DFT results

## Bi4Ti4O13Se (I-4)
r²SCAN+rVV10 results
net magnetic moment: 0.00 μB per atom